Cu2Ti (Cmcm, #63) by HSE06 => density of electronic states g(E) within roughly 0.2 eV on either side of the Fermi level 0.184 states/eV per atom
Y3LuCo4 (Cm, #8), pressurized to 5 GPa by optB88-vdW => density of electronic states g(E) within roughly 0.2 eV on either side of the Fermi level 0.916 states/eV per atom
A15 Ta3Sn, (001) in-plane biaxial strain of -1.2% by HSE06 => density of electronic states g(E) within roughly 0.2 eV on either side of the Fermi level 0.794 states/eV per atom, E_strain 7.496 meV per atom, direction-averaged in-plane stress σip (positive for tension) -4.973 GPa
AuInSb2 (P4mm, #99) by r2SCAN => density of electronic states g(E) within roughly 0.2 eV on either side of the Fermi level 0.465 states/eV per atom
CuGeBiTe (R3m, #160) by WC => density of electronic states g(E) within roughly 0.2 eV on either side of the Fermi level 0.194 states/eV per atom, mean Fermi speed 5.401 10⁵ m/s
V6AlZn (Amm2, #38), same cell size and shape as V6AlSn by r2SCAN+rVV10 => density of electronic states g(E) within roughly 0.2 eV on either side of the Fermi level 0.951 states/eV per atom
ZrPtGa (P63/mmc, #194), -0.75% uniaxial deformation along [11-20] by r2SCAN => density of electronic states g(E) within roughly 0.2 eV on either side of the Fermi level 0.587 states/eV per atom, E_strain 0.687 meV per atom, σ (uniaxial, tension positive) -1.644 GPa
Cr3Si (trichromium silicide) (Pm-3n, #223), (111) in-plane biaxial strain of -2% by OFR2 => density of electronic states g(E) within roughly 0.2 eV on either side of the Fermi level 0.650 states/eV per atom, E_strain 15.40 meV per atom, direction-averaged in-plane stress σip (positive for tension) -11.54 GPa
Sc4PAs3 (Cmmm, #65) by optB88-vdW => density of electronic states g(E) within roughly 0.2 eV on either side of the Fermi level 0.130 states/eV per atom
MgZr3N (Pmmm, #47) by r2SCAN+rVV10 => density of electronic states g(E) within roughly 0.2 eV on either side of the Fermi level 0.503 states/eV per atom
Mg2LaPt2 (I4/mmm) by r2SCAN+SOC => density of electronic states g(E) within roughly 0.2 eV on either side of the Fermi level 0.434 states/eV per atom
LaLuP2 (P4/mmm) by PBEsol => density of electronic states g(E) within roughly 0.2 eV on either side of the Fermi level 0.117 states/eV per atom, G_Hill 54.08 GPa, polycrystalline Young's modulus (Hill) 133.2 GPa, elastic stiffness constant C11 149.3 GPa, elastic stiffness constant C12 73.53 GPa, elastic stiffness constant C13 24.47 GPa